With r2SCAN+rVV10, we obtain for Ca1 Sb4 V3 (#69) a site magnetic moment (max.) of 1.67 Bohr magnetons, a magnetic polarization J of 0.11 T, an absolute DOS spin polarization at EF of 5 % and an energetic preference for ferromagnetism over the lowest-lying alternative ordering of -77 meV per magnetic atom.
Calculations on Ga1 Mn6 Nb5 Sc1 (#160) with DFT (r2SCAN) yield a site magnetic moment (max.) of 3.11 Bohr magnetons, a magnetic polarization J of 0.01 T, an absolute DOS spin polarization at EF of 16 % and an energetic preference for ferromagnetism over the lowest-lying alternative ordering of -77 meV per magnetic atom.
With PBE+U, we obtain for Mn3 O5 (#2) a site magnetic moment (max.) of 4.07 Bohr magnetons, a magnetic polarization J of 1.41 T and an energetic preference for ferromagnetism over the lowest-lying alternative ordering of 12 meV per magnetic atom.
Calculations on Cr3 Lu5 O12 (#1) with r2SCAN+U (remark: the magnetic order is undecided) yield a site magnetic moment (max.) of 2.49 Bohr magnetons, a magnetic polarization J of 0.43 T and an energetic preference for ferromagnetism over the lowest-lying alternative ordering of 0.0 meV per magnetic atom.
With DFT (PBEsol), we obtain for Bi1 Pa4 Te3 (#229) (remark: the magnetic order is undecided) a site magnetic moment (max.) of 0.41 Bohr magnetons, a magnetic polarization J of 0.12 T, an absolute DOS spin polarization at EF of 35 % and an energetic preference for ferromagnetism over the lowest-lying alternative ordering of 2 meV per magnetic atom.
When Mn3 O4 (body-centred tetragonal, I41/amd) is measured, the saturation magnetisation is 0.274 T (0 K). When Mn3 O4 (hausmannite, I41/amd) is measured, the ordered moment is 4.34 μB (for Mn, 4.7 K, tetrahedral A site). With r2SCAN+U, we obtain for Mn3 O4 (#15) a site magnetic moment (max.) of 4.06 Bohr magnetons and a magnetic polarization J of 0.00 T.
Calculations on Ag4 Cr2 Fe2 O11 (#150) with r2SCAN+rVV10 yield a site magnetic moment (max.) of 3.46 Bohr magnetons, a magnetic polarization J of 0.00 T and an energetic preference for ferromagnetism over the lowest-lying alternative ordering of -414 meV per magnetic atom.
With DFT (r2SCAN), we obtain for P1 S3 V1 (#36) a site magnetic moment (max.) of 2.25 Bohr magnetons, a magnetic polarization J of 0.00 T and an energetic preference for ferromagnetism over the lowest-lying alternative ordering of -265 meV per magnetic atom.
Calculations on Cu2 Mn3 O8 (#12) with DFT (r2SCAN) (remark: the magnetic order is undecided) yield a site magnetic moment (max.) of 2.53 Bohr magnetons, a magnetic polarization J of 0.24 T, an absolute DOS spin polarization at EF of 100 % and an energetic preference for ferromagnetism over the lowest-lying alternative ordering of -3 meV per magnetic atom.
With r2SCAN+U, we obtain for Fe3 Mo1 Ni1 O8 (#8) (remark: the magnetic order is undecided) a site magnetic moment (max.) of 3.78 Bohr magnetons, a magnetic polarization J of 0.00 T and an energetic preference for ferromagnetism over the lowest-lying alternative ordering of -9 meV per magnetic atom.
With DFT (r2SCAN), we obtain for Mn3 N1 Ni1 (#123) (remark: the magnetic order is undecided) a site magnetic moment (max.) of 4.18 Bohr magnetons, a magnetic polarization J of 0.49 T, an absolute DOS spin polarization at EF of 53 % and an energetic preference for ferromagnetism over the lowest-lying alternative ordering of -130 meV per magnetic atom.
With DFT (r2SCAN), we obtain for Fe1 Mn1 Sc1 (#74) a site magnetic moment (max.) of 3.19 Bohr magnetons, a magnetic polarization J of 0.00 T, an absolute DOS spin polarization at EF of 0.0 % and an energetic preference for ferromagnetism over the lowest-lying alternative ordering of -64 meV per magnetic atom.